r2SCAN meta-GGA predicts that the point defect Ti_Si in beta-Si₃N₄ in P6₃/m, #176 (net spin 1 μB at charge -1 and 2 μB at charge -2) (remark: this method missed its lab check) has a (-/2-) CTL above the VBM of 4.73 eV and a (-/2-) CTL below the CBM of 0.26 eV.
HSE06 hybrid DFT predicts that an extra Ti atom on the surface of free-standing pentagonal monolayer PdSe₂ (remark: an unsure charge correction; such values missed their lab check) has a (-/2-) CTL above the VBM of 2.73 eV, a (-/2-) CTL below the CBM of -0.51 eV and a defect level ε(-1/-2) with respect to the vacuum level of -3.25 eV.
HISS predicts that the point defect Y_Hf in ferroelectric orthorhombic HfO₂ (net spin 1 μB at charge 0 and 0 μB at charge -1) (remark: the same atoms are lower as another defect; the host itself traps this carrier about as well; this method missed its lab check) has a (0/-) CTL above the VBM of 1.04 eV and a (0/-) CTL below the CBM of 5.93 eV.
HSE06 hybrid DFT predicts that the point defect Nb_Si in 4H-SiC (on the quasi-cubic site of Si, net spin 1 μB at charge 0 and 2 μB at charge -1) has a (0/-) CTL above the VBM of 2.82 eV and a (0/-) CTL below the CBM of 0.32 eV.
DD-RSH-CAM gives the point defect Zn_Ta in B-Ta₂O₅ in C2/c, #15 (remark: not converged with the cell's size; the carriers may be the host's own; a charge may not be stable) a (3+/2+) CTL above the VBM of 1.47 eV and a (3+/2+) CTL below the CBM of 4.18 eV.
HSE06 hybrid DFT gives the point defect Siᵢ in ordered Hf₀.₅Zr₀.₅O₂ in P1̄, #2 (an ordered alloy) (remark: a lower state may be missing; the host's gap may be too narrow; this method missed its lab check) a (4+/2+) CTL above the VBM of 3.59 eV, a (4+/2+) CTL below the CBM of 1.86 eV, a (2+/0) CTL above the VBM of 4.36 eV and a (2+/0) CTL below the CBM of 1.09 eV.
G₀W₀@r2SCAN + r2SCAN+rVV10 relaxation energies gives the point defect Hᵢ in 2H-WSe₂ (remark: not converged with the cell's size; not checked against measurements) a (+/0) CTL above the VBM of 1.17 eV.
HSE06 hybrid DFT gives Sn-substitutional Zn in freestanding ML 1T-SnS₂ (remark: such values missed their lab check) a (0/2-) CTL above the VBM of 1.94 eV, a (0/2-) CTL below the CBM of 0.58 eV and a defect level ε(0/-2) with respect to the vacuum level of -5.50 eV.
r2SCAN+rVV10 predicts that Se-substitutional Fe in freestanding ML 2H-MoSe₂ (remark: such values missed their lab check) has a (+/0) CTL above the VBM of 0.49 eV, a (+/0) CTL below the CBM of 1.08 eV, a defect level ε(+1/0) with respect to the vacuum level of -5.09 eV, a (0/-) CTL above the VBM of 1.37 eV, a (0/-) CTL below the CBM of 0.20 eV and a defect level ε(0/-1) with respect to the vacuum level of -4.21 eV.
rev-vdW-DF2 predicts that atomic oxygen adsorbed on a freestanding monolayer of gray arsenic (remark: an unsure charge correction; such values missed their lab check) has a (0/2-) CTL above the VBM of 2.29 eV, a (0/2-) CTL below the CBM of -0.72 eV and a defect level ε(0/-2) with respect to the vacuum level of -3.21 eV.
r2SCAN meta-GGA gives In interstitial in a-Si₄O₅N₂ (mean over cells' lowest sites) (remark: not checked against measurements; a learned potential made the glass) a (2+/+) CTL above the VBM of 0.05 eV.
dielectric-dependent range-separated hybrid r2SCAN predicts that S-substitutional C in freestanding ML 1T-ZrS₂ (remark: the same atoms are lower as another defect; one charge is never the lowest in HSE06 (negative U); a charge is only barely stable; such values missed their lab check) has a (+/0) CTL above the VBM of 1.29 eV, a (+/0) CTL below the CBM of 1.57 eV and a defect level ε(+1/0) with respect to the vacuum level of -6.22 eV.
HSE06 hybrid DFT predicts that W on In's site next to a vacancy of In in InGaZnO4 in P2/m (with its cations ordered, in its lowest form at each charge) (remark: not checked against measurements) has a (0/-) CTL above the VBM of 2.96 eV, a ∂(ε(0/-1) − E_VBM)/∂P of -19 meV/GPa and a pressure coefficient of E_C − ε(0/-1) of 42 meV/GPa.
r2SCAN with HSE06 band edges predicts that the point defect Rh_Si in sinoite (Si₂ON₂) (remark: less sure for a partly filled d or f shell; the host's gap may be too narrow) has a (+/0) CTL above the VBM of 1.67 eV, a (+/0) CTL below the CBM of 4.95 eV, a (0/-) CTL above the VBM of 3.06 eV, a (0/-) CTL below the CBM of 3.55 eV, a (-/2-) CTL above the VBM of 4.33 eV and a (-/2-) CTL below the CBM of 2.28 eV.
r2SCAN with HSE06 band edges gives the point defect Alᵢ in MgO (remark: a lower state may be missing; an unsure finite-size correction; the host's gap may be too narrow) a (3+/2+) CTL above the VBM of 4.45 eV and a (3+/2+) CTL below the CBM of 2.09 eV.
r2SCAN meta-GGA predicts that N on O's site in amorphous In-Zn oxide (In:Zn = 1:5) (at an O site originally bonded to Zn at 1.90 Å, Zn at 1.91 Å, Zn at 1.92 Å, In at 2.30 Å) (remark: a learned potential made the glass; not checked against measurements, and a related check on crystals missed; one site in one model; may include the glass's own relaxation) has a (+/-) CTL above the VBM of 0.23 eV.
Experimentally, Si (Fd-3m) has a defect level above the valence band of 0.385 eV (for Fe, donor, 0/+, interstitial). r2SCAN meta-GGA predicts that the point defect Feᵢ in Si (in its lowest form at each charge) has a (+/0) CTL above the VBM of 0.14 eV, a ∂(ε(+1/0) − E_VBM)/∂P of -22 meV/GPa and a pressure coefficient of E_C − ε(+1/0) of 4 meV/GPa.
HSE06 hybrid DFT predicts that Sn on S's site in free-standing monolayer 1T-HfS2 (remark: depends on the cell's size; such values missed their lab check) has a (+/0) CTL above the VBM of 1.84 eV, a (+/0) CTL below the CBM of 0.34 eV, a defect level ε(+1/0) with respect to the vacuum level of -5.22 eV, a (0/-) CTL above the VBM of 2.27 eV, a (0/-) CTL below the CBM of -0.09 eV and a defect level ε(0/-1) with respect to the vacuum level of -4.79 eV.
r2SCAN meta-GGA predicts that V_O-P_Si in α-quartz SiO₂ (in its lowest form at each charge) (remark: its two charges lie on unlike sites or axes; not checked against measurements) has a (+/0) CTL above the VBM of 4.57 eV, a ∂(ε(+1/0) − E_VBM)/∂P of 83 meV/GPa and a pressure coefficient of E_C − ε(+1/0) of 11 meV/GPa.
r2SCAN with HSE06 band edges gives the point defect Fe_Al in B3 AlP (remark: less sure for a partly filled d or f shell; this method missed its lab check) a (0/-) CTL above the VBM of 1.54 eV and a (0/-) CTL below the CBM of 0.74 eV.
DD-RSH-CAM gives In on Ge's site in alpha-GeTe in R3m (remark: spin-orbit coupling matters here, and is left out; may be too deep; this method missed its lab check) a (0/-) CTL above the VBM of 0.09 eV and a (0/-) CTL below the CBM of 0.46 eV.
HSE06 hybrid DFT predicts that V_B-O_N in BN in F4̄3m, #216 (in its lowest form at each charge) (remark: not checked against measurements) has a (0/-) CTL above the VBM of 2.25 eV, a ∂(ε(0/-1) − E_VBM)/∂P of 3 meV/GPa and a pressure coefficient of E_C − ε(0/-1) of 0 meV/GPa.
HSE06 hybrid DFT predicts that the point defect Sn_Zr in t-ZrO₂ (remark: the host's gap may be too narrow) has a (0/2-) CTL above the VBM of 4.43 eV and a (0/2-) CTL below the CBM of 1.31 eV.
HSE06 hybrid DFT predicts that the point defect V_O in cubic In₂O₃ (in its lowest form at each charge) (remark: not checked against measurements) has a (2+/+) CTL above the VBM of 2.52 eV, a ∂(ε(+2/+1) − E_VBM)/∂P of -2 meV/GPa and a pressure coefficient of E_C − ε(+2/+1) of 39 meV/GPa.
r2SCAN+rVV10+SOC gives Mo-substitutional Au in freestanding ML 2H-MoS₂ (remark: such values missed their lab check) a (0/-) CTL above the VBM of 1.27 eV, a (0/-) CTL below the CBM of 0.46 eV, a defect level ε(0/-1) with respect to the vacuum level of -4.86 eV, a (-/2-) CTL above the VBM of 2.24 eV, a (-/2-) CTL below the CBM of -0.51 eV and a defect level ε(-1/-2) with respect to the vacuum level of -3.88 eV.
r2SCAN+rVV10+SOC predicts that Mo-substitutional Pd in freestanding ML 2H-MoTe₂ (remark: such values missed their lab check) has a (0/-) CTL above the VBM of 0.75 eV, a (0/-) CTL below the CBM of 0.29 eV, a defect level ε(0/-1) with respect to the vacuum level of -4.20 eV, a (-/2-) CTL above the VBM of 1.45 eV, a (-/2-) CTL below the CBM of -0.42 eV and a defect level ε(-1/-2) with respect to the vacuum level of -3.49 eV.
r2SCAN+rVV10 with HSE06 band edges gives the point defect Siᵢ in GeAsSe in Pnna, #52 (remark: a lower state may be missing; the guest may have taken a host atom's site) a (+/0) CTL above the VBM of 1.02 eV and a (+/0) CTL below the CBM of 1.25 eV.
DD-RSH-CAM predicts that the point defect Fe_Ga in GaN (remark: less sure for a partly filled d or f shell; a charge may not be stable; this method missed its lab check) has a (+/0) CTL above the VBM of 0.08 eV and a (+/0) CTL below the CBM of 3.55 eV.
r2SCAN+rVV10 gives substitutional vanadium at the Hf site in free-standing monolayer 1T-HfSe₂ (remark: such values missed their lab check) a (-/2-) CTL above the VBM of 1.04 eV, a (-/2-) CTL below the CBM of -0.08 eV and a defect level ε(-1/-2) with respect to the vacuum level of -4.86 eV.
HSE06 + a hydrogenic model with r2SCAN's band mass predicts that the point defect Liᵢ in 2H-WS₂ (remark: a lower state may be missing; this method missed its lab check) has a (+/0) CTL above the VBM of 1.51 eV and a (+/0) CTL below the CBM of 0.08 eV.
DD-r2SCAN predicts that interstitial O in alpha-Al2O3 in R-3c (net spin 1 μB at charge +1 and 0 μB at charge 0) has a (+/0) CTL above the VBM of 2.22 eV and a (+/0) CTL below the CBM of 7.93 eV.
DD-RSH-CAM predicts that Re on Sc's site in ScAl7N8 in Cm (an ordered alloy) (remark: spin-orbit coupling matters here, and is left out; less sure for a partly filled d or f shell) has a (0/-) CTL above the VBM of 4.76 eV and a (0/-) CTL below the CBM of 1.26 eV.